Be₂Cl₃I (Cm) by r2SCAN+D3(BJ) -> energy of formation -1.44 eV/atom
LaAuZn₂Si (Imm2), -1.2% uniaxial strain along [100] by DFT (PBEsol) -> volume 18.8 Å³/atom
PdAuAg₂Ga₆ (P2) by DFT (r2SCAN) -> calculated band gap 0.00 eV
Cs3Na6SbAs2O12 (I222), +4.5% shear strain between [010] and [001] by hybrid DFT (HSE06) -> calculated smallest direct gap 4.635 eV
YZnAl (P6₃/mmc) by DFT (PBEsol) -> volume 20.0 Å³/atom
Ca3MgZn2N2As2 (Pm), on the lattice of Ca3CdZn2N2As2 by DFT (r2SCAN) -> median energy of the optical transitions 4.128 eV
Ru₃Pt₂NiAl₂ (P4/mmm), +5.4% shear strain between [001] and [110] by DFT (PBEsol) -> density of states within about 0.2 eV of the Fermi level 0.926 states/eV per atom, energy relative to the unstrained cell 21.15 meV/atom, shear stress 9.455 GPa
TaPtNi₂ (P4/mmm) by hybrid DFT (HSE06) -> volume 13.3 Å³/atom
SiTe₂ (silicon ditelluride) (I4/mcm), at 4.5 GPa by hybrid DFT (HSE06) -> calculated band gap 0.00 eV
YbTaO₄ (ytterbium orthotantalate) (I4₁/amd) by hybrid DFT (HSE06) -> elastic constant C33 266.0 GPa, elastic constant C44 6.11 GPa, Poisson's ratio (Hill average) 0.413
Zn₄InAlO₇ (P6₃/mmc) by DFT (r2SCAN) -> volume 11.5 Å³/atom
YPtAlGe (Cmcm) by BEEF-vdW -> calculated band gap 0.00 eV
Ga₂TeSe (P6₃mc), -1.6% biaxial strain in the (0001) plane by r2SCAN+D3(BJ) (remark: without LO-TO splitting) -> top optical phonon 304 cm-1
KYHfTiO₆ (F-43m) by DFT (LDA) -> volume 12.1 Å³/atom
Pb₄SnSe₂Te₃ (R3m) by MACE-MPA-0 (machine-learned potential) -> lowest optical phonon at the zone centre (negative if imaginary) 26.00 cm⁻¹
TaRhCoZn (F-43m), +1.2% biaxial strain in the (110) plane by DFT (PBEsol) -> density 12.40 g/cm³, mean distance to the nearest neighbour 2.583 Å, shortest distance from Rh to its first shell of neighbours 2.592 Å, longest distance from Rh to its first shell of neighbours 2.626 Å, strain normal to the (110) plane -1.291 %
Al₂NiAg₃ (C2/m) by DFT (LDA) -> density of states within about 0.2 eV of the Fermi level 0.341 states/eV per atom
MgFe2Pd9 (I4/mmm), I4/mmm order with 56% unlike pairs by EAM (force field) -> volume 14.7 Å³/atom
Ta₂MnRu (P4/mmm) by SOGGA -> net moment 0.03 μB/atom
Y8Pd (P-62m), -2.4% biaxial strain in the (0001) plane by DFT (PBEsol) -> volume 27.8 Å³/atom
YPt₂NiGa₄ (R-3m) by r2SCAN+rVV10 -> energy of formation -0.69 eV/atom
Cs₃RhF₆ (C2/m), +1% uniaxial strain along [010] by DFT (PBEsol) (remark: doubtful) -> mean electron mass 2.14 m_e
La₂In₂SeS₅ (Cm) by optPBE-vdW (remark: doubtful: it includes the strain energy of another functional's geometry) -> energy of formation -1.38 eV/atom
Pt₂Ni (Immm), no spin by DFT (PBEsol) -> volume 13.6 Å³/atom